First-principles data

| Formula | Space group | Method | Result |
|---|---|---|---|
| RbTlFeCrVO5(PO4) | Pnma, #62 | r2SCAN+U | density 4.69 g/cm³; energy above competing phases 3 meV/atom |
| Sb2Po2S (0001) surface | R-3m, #166 | r2SCAN+rVV10 | ionization energy 4.66 eV |